When ZrCe2Ca3N6 (space group C2/m) is calculated with r²SCAN, the hole mass (along b) is 1.1 m_e, the hole mass (along a) is 1.1 m_e and the hole mass (normal to the ab plane) is 2.7 m_e.
We ran r²SCAN on CsTaP2O8 (space group C2/m) and found that its hole mass (along b) is 2.6 m_e, its hole mass (at 16° from [10−1]) is 14 m_e and its hole mass (at 17° from [101]) is 20 m_e.
We ran r²SCAN on V2Zn2BaO8 (space group R-3) and found that its hole mass (in the ab plane) is 1.9 m_e.
We ran r²SCAN+rVV10 on SnGe2F8 (space group C2/m) and found that its hole mass (along b) is 1.4 m_e, its hole mass (at 6° from c) is 3.2 m_e and its hole mass (at 6° from the normal to the bc plane) is 9.4 m_e.
When Sr2(HF)2(HF2)2(PF6)F (space group P4122) is calculated with r²SCAN, the hole mass (in the ab plane) is 24 m_e and the hole mass (along c) is 19 m_e.
We ran r²SCAN+rVV10 on SnRbI2Br (space group P21/m) and found that its hole mass (along b) is 0.97 m_e, its hole mass (at 2° from a) is 1.1 m_e and its hole mass (at 2° from the normal to the ab plane) is 4.5 m_e.
When La3ZnAlS7 (space group P63) is calculated with r²SCAN, the hole mass (in the ab plane) is 1.2 m_e and the hole mass (along c) is 1.7 m_e.
When LiGaSe2O6 (space group I-42d) is calculated with r²SCAN, the hole mass (in the ab plane) is 20 m_e.
When FeB2O4 (space group P-1) is calculated with r²SCAN+U, the hole mass (at 22° from [110]) is 9.4 m_e and the hole mass (at 5° from c) is 31 m_e.
We ran r²SCAN+rVV10 on SnAg2BaSeS3 (space group P1) and found that its hole mass (at 22° from the normal to the ab plane) is 0.34 m_e, its hole mass (at 22° from [1−10]) is 0.40 m_e and its hole mass (at 6° from [110]) is 0.81 m_e.
When RbTl2MnCl5 (space group I4/mcm) is calculated with r²SCAN+U+rVV10, the hole mass (in the ab plane) is 0.67 m_e.
We ran r²SCAN on PdLiNaO2 (space group Imm2) and found that its hole mass (along a) is 1.3 m_e, its hole mass (along c) is 2.4 m_e and its hole mass (along b) is 7.0 m_e.
We ran r²SCAN on Sr2GeO4 (space group Pnma) and found that its hole mass (along b) is 2.6 m_e, its hole mass (along a) is 4.9 m_e and its hole mass (along c) is 7.2 m_e.
We ran r²SCAN+U on AgCrS2O8 (space group C2/m) and found that its hole mass (at 4° from [10−1]) is 5.4 m_e, its hole mass (along b) is 10 m_e and its hole mass (at 2° from [101]) is 15 m_e.
We ran r²SCAN+rVV10 on K2HgTiS4 (space group I-4) and found that its hole mass (in the ab plane) is 2.2 m_e and its hole mass (along c) is 1.7 m_e.
We ran r²SCAN+U+rVV10 on RbSrVBr6 (space group P-31c) and found that its hole mass (in the ab plane) is 12 m_e and its hole mass (along c) is 26 m_e.